Computed values

Task: estimate the RPBE result for beta-SeCl4 (remark: it relaxed far from the starting structure).
Answer: E_f -0.32 eV per atom
Measurements on SeCl4 (C2/c) find a formation enthalpy of -188.4 kJ/mol (298 K).

Q: What does B3LYP give for B2 LuIr (Pm-3m, no. 221)?
A: The E_f is -1.19 eV per atom.
When it is measured, the formation enthalpy is -171 kJ/mol, or -0.886 eV/atom (298 K, high temperature calorimetry).